Cu2SeO6 (space group P-1) by r²SCAN+rVV10 → magnetic moment per atom 0.00 Bohr magnetons per atom